Compound	Symmetry	Case	Functional	Result
CdAu2Al	P4/mmm	-	GGA-PBEsol	DOS within ~0.2 eV of E$_{F}$ 0.252 states/eV per atom; average Fermi velocity 11.57 10⁵ m/s; VRH shear modulus G 19.40 GPa; Young's modulus (Voigt–Reuss–Hill average) 55.32 GPa; C$_{11}$ 134.3 GPa; C$_{12}$ 123.8 GPa
InCu$_{4}$Sc	F-43m	uniaxially strained by +2.4% along [001]	WC	DOS within ~0.2 eV of E$_{F}$ 0.117 states/eV per atom
Mn2B	I4/mcm	on the lattice of Co2B	LDA	DOS within ~0.2 eV of E$_{F}$ 0.852 states/eV per atom
ordered Si$_{0.5}$Ge$_{0.375}$Sn$_{0.125}$	R3m	-	GGA-PBEsol	DOS within ~0.2 eV of E$_{F}$ 0.112 states/eV per atom
InIrFeHf	F-43m	-	PBEsol+SOC	DOS within ~0.2 eV of E$_{F}$ 0.281 states/eV per atom
Al$_{3}$CuSc$_{2}$	P-6m2	-	SG4	DOS within ~0.2 eV of E$_{F}$ 0.585 states/eV per atom
ordered Hf$_{0.75}$Zr$_{0.25}$N	Pmm2	in the unit cell of Hf$_{3}$TiN$_{4}$	r²SCAN	DOS within ~0.2 eV of E$_{F}$ 0.248 states/eV per atom
NiAs-type NbS	P63/mmc	+1.5% biaxial strain in the (10-10) plane	HISS	DOS within ~0.2 eV of E$_{F}$ 0.500 states/eV per atom; average Fermi velocity 7.385 10⁵ m/s; ΔE vs. the undeformed cell 7.594 meV per atom; average in-plane stress (σ$_{xx}$ + σ$_{yy}$)/2 (tensile > 0) 5.496 GPa
Ru$_{3}$Sc$_{2}$Hf	P4/mmm	-	GGA-PBEsol	DOS within ~0.2 eV of E$_{F}$ 0.616 states/eV per atom; VRH shear modulus G 77.94 GPa; Young's modulus (Voigt–Reuss–Hill average) 203.5 GPa; C$_{11}$ 321.1 GPa; C$_{12}$ 106.8 GPa; C$_{13}$ 101.6 GPa
AlRhPt$_{2}$	P4/mmm	-	LDA	DOS within ~0.2 eV of E$_{F}$ 0.673 states/eV per atom; average Fermi velocity 4.876 10⁵ m/s
InRe	P6/mmm	in the unit cell of MnIn	HISS	DOS within ~0.2 eV of E$_{F}$ 0.362 states/eV per atom
B2 GaRh	Pm-3m	-	LDA	DOS within ~0.2 eV of E$_{F}$ 0.424 states/eV per atom; average Fermi velocity 4.686 10⁵ m/s; Drude plasma energy ħω_p averaged over directions 5.279 eV; orientation-averaged ρλ product 13.81 10⁻¹⁶ Ω m²